DFT results

According to r²SCAN with the gap of HSE06, with independent particles, DyNbO6Ti (P2_1/c, #14) has an optical constant k of the film at 193 nm of 1.43 and a real part of the film's complex refractive index at 193 nm of 2.73. At the r2SCAN level, Sr2Nd4Y2Bi4O6Te (I4/mmm) (remark: 4f moments left out) shows a net magnetic moment μ of 0.00 μB per atom.